DFT results

gaseous V(SH)4⁻ (triplet, anion of: tetrakis(sulfanyl)vanadium) was studied in ωB97X-D3(BJ), where its center–ligand internuclear distance R(V–S) equals 2.313 angstrom, its narrowest S–V–S angle equals 101 deg and its max. bond angle S-V-S equals 114 deg.